Calculated properties

r2SCAN+SOC run on Fe6NbP4 [#187] finished: magnetocrystalline anisotropy K = 0.12 MJ/m³, magnetic anisotropy energy (MAE) = 0.016 meV per magnetic atom
r2SCAN run on Cu5NiMg6 [#71] finished: width of the energy range where the principal components of Re ε differ in sign = 0.00 eV
r2SCAN run on Co-Y glass (23 at.% Y, balance Co) (remark: a learned potential made the glass; the density missed its lab check) finished: mean coordination by solid-angle shells = 11.950, mean bond length by solid-angle shells = 2.744 Å
HSE06+SOC run on W2Se3S [P-6m2] finished: intrinsic Seebeck coefficient at 600 K = -148 μV/K, intrinsic Seebeck coefficient at 900 K = -104 μV/K
r2SCAN with HSE06 band edges run on indium gallium zinc oxide [#160], Al_Zn, in the growth that favours it most (remark: further charges may be stable) finished: energy of formation for net charge 0 with the electron chemical potential at the VBM = 0.27 eV
r2SCAN+SOC run on calcium aluminum pentahydride [#14], n-type conduction finished: thermopower S with 1e+21 carriers/cm³ at 600 K = -34 μV/K
r2SCAN+rVV10 run on AuSCl3 [#15] finished: electric field gradient Vzz at S = -28.7 ×10²¹ V/m², S-site field-gradient asymmetry parameter = 0.74, absolute value of eQV_zz/h at the sulfur nucleus = 48.2 MHz, highest zero-field quadrupole resonance frequency of the S nuclei = 26.2 MHz
r2SCAN+SOC run on PdMnTl2Br6 [#12] finished: Mn orbital moment for magnetization along the b axis = 0.016 Bohr magnetons, Mn orbital moment for magnetization along [−0.24 0 1] = 0.015 Bohr magnetons
GW (G0W0 from r2SCAN) run on Ruddlesden–Popper Ti3Ag2La2O10 finished: theoretical minimum direct band gap = 3.93 eV, bandgap calculated with spin–orbit coupling (SOC) = 3.69 eV, theoretical min. direct gap (incl. SOC) = 3.84 eV
r2SCAN with HSE06 band edges run on ordered Cd0.2Zn0.8O [#119], Cr_Zn, site 4e at 0 0 0.39 (remark: further charges may be stable) finished: triple donor level (+2/+3) above Ev = 0.10 eV
r2SCAN run on Zn4Au4Ag5 [#87], 197Au Mössbauer spectrum finished: ΔEQ(Au) = 0.43 mm/s, electric field gradient Vzz at Au = 4.02 ×10²¹ V/m², Au-site field-gradient asymmetry parameter = 0.21
r2SCAN run on ZnCuIr2Sc4 [#166] finished: electric field gradient Vzz at Ir = 0.08 ×10²¹ V/m², Ir-site field-gradient asymmetry parameter = 0.00, absolute value of eQV_zz/h at the iridium nucleus = 1.52 MHz, highest zero-field quadrupole resonance frequency of the Ir nuclei = 0.759 MHz
r2SCAN+SOC run on Al4Ru5Cr [#123] finished: magnetocrystalline anisotropy K = 0.92 MJ/m³, magnetic anisotropy energy (MAE) = 0.76 meV per magnetic atom
r2SCAN+SOC run on Co2Fe13 [#12] finished: magnetocrystalline anisotropy K = 0.11 MJ/m³, magnetic anisotropy energy (MAE) = 0.0081 meV per magnetic atom, anisotropy field = 0.11 T, dimensionless magnetic hardness (κ) = 0.15, theoretical (BH)_max = 215 kJ/m³
r2SCAN run on IrGe2 [#64] finished: electric field gradient Vzz at Ir = -3.55 ×10²¹ V/m², Ir-site field-gradient asymmetry parameter = 0.09, absolute value of eQV_zz/h at the iridium nucleus = 70.1 MHz, highest zero-field quadrupole resonance frequency of the Ir nuclei = 35.1 MHz
r2SCAN run on Ir2RhSc4 [#166] finished: electric field gradient Vzz at Ir = -2.37 ×10²¹ V/m², Ir-site field-gradient asymmetry parameter = 0.00, absolute value of eQV_zz/h at the iridium nucleus = 46.7 MHz, highest zero-field quadrupole resonance frequency of the Ir nuclei = 23.4 MHz
r2SCAN run on potassium hexabromoiridate(IV) [#12] finished: Curie temp. = 91 K, T_MFA = 128 K, Curie–Weiss temperature = 128 K, magnon stiffness constant D = 411 meV Å², exchange stiffness parameter = 0.63 pJ/m
r2SCAN+SOC run on MgSb4Te7 [#164] (remark: The undoped crystal's own electrons and holes change the coefficient by 10 μV/K or more up to 10¹⁸ per cm³ at 300 K, up to 10¹⁹ at 600 K and up to 10²⁰ at 900 K, and the second set's often at heavier doping and lower temperature too. Those values, of which some even have their sign reversed, hang on the gap, and on giving electrons and holes the same relaxation time. r2SCAN can close a real gap. HSE06 gives these bands a gap of 0.12 eV) finished: Seebeck coefficient along a at zero doping and T = 600 K = -28 μV/K, Seebeck coefficient along a at zero doping and T = 900 K = -16 μV/K, Sc (undoped, 600 K) = 252 μV/K
r2SCAN+rVV10 run on BaGdAuSe2S [Cmcm] finished: electric field gradient Vzz at Au = -5.52 ×10²¹ V/m², Au-site field-gradient asymmetry parameter = 0.58, absolute value of eQV_zz/h at the gold nucleus = 73.1 MHz, highest zero-field quadrupole resonance frequency of the Au nuclei = 38.6 MHz
r2SCAN+rVV10 run on CaIrSn [P4/nmm] finished: absolute value of eQV_zz/h at the iridium nucleus = 44.9 MHz, highest zero-field quadrupole resonance frequency of the Ir nuclei = 22.5 MHz
r2SCAN run on Ga9Au2La3 [#71] finished: electric field gradient Vzz at Au = 1.16 ×10²¹ V/m², Au-site field-gradient asymmetry parameter = 0.21, absolute value of eQV_zz/h at the gold nucleus = 15.4 MHz, highest zero-field quadrupole resonance frequency of the Au nuclei = 7.74 MHz
r2SCAN+SOC run on FeMnTaTi [#99] finished: magnetocrystalline anisotropy K = -0.31 MJ/m³, magnetic anisotropy energy (MAE) = -0.11 meV per magnetic atom
r2SCAN run on Ir2Rh2Fe [#71] finished: Fe-site field-gradient asymmetry parameter = 0.08, electric field gradient Vzz at Ir = -4.97 ×10²¹ V/m², Ir-site field-gradient asymmetry parameter = 0.68
r2SCAN+SOC run on Nb6MnFe [I4/mmm] finished: magnetocrystalline anisotropy K = -0.22 MJ/m³, magnetic anisotropy energy (MAE) = -0.089 meV per magnetic atom